Computed values

We ran GGA-PBE on intermetallic GaSn (space group P63/mmc, No. 194) and found that its density of states within about 0.2 eV of the Fermi level is 0.440 states/eV per atom and its mean Fermi velocity is 10.75 10⁵ m/s.

We ran GGA-PBEsol on hafnium tin oxide (HfSnO4) (space group P-421m, No. 113) and found that its density is 8.120 g/cm³, its mean distance to the nearest neighbour is 2.066 Å, its lattice constant a is 4.793 Å, its lattice constant c is 6.430 Å and its mean distance from the Sn site to its 6 nearest neighbours is 2.078 Å.

We ran rVV10 on LuPbAsI2 (space group P-6m2, No. 187) (remark: doubtful) and found that its mean electron mass is 1.14 m_e.

When zinc tin oxide (ZnSnO3) (space group R32, No. 155) is calculated with DFT-LDA (remark: without LO-TO splitting), the top optical phonon is 648 cm-1.